crystal  space group  theory  remark  magnetic moment [μ_B/atom]
dysprosium orthoaluminate  R-3c  r2SCAN  4f moments left out  0.00
zinc orthosilicate  I-42d  r2SCAN  -  0.00